Within DFT-r2SCAN, CsRbK2Sr4Bi4 [I4mm] (-0.8% biaxial strain in the (001) plane) is found to have a hole effective mass (harmonic mean over directions) of 0.859 mₑ, a median energy of optical transitions of 3.335 eV, an energy difference ΔE with respect to the unstrained lattice of 0.505 meV/atom and a ⟨σ_∥⟩ (tension positive) of -0.185 GPa.
SnHg5S3TeSe2 [Cm, No. 8] was studied in DFT-PBEsol, where its formation enthalpy equals -0.16 eV/atom.
Within DFT-HSE06, Al2Ga2PAs3 [F-43m, No. 216] is found to have a computed band-gap energy of 2.00 eV.
Within HSE06+D3(BJ), Ga7AlTe3Se5 [P3m1, No. 156] is found to have a computed E_g^dir of 1.374 eV and a hole effective mass (harmonic mean over directions) of 0.325 mₑ.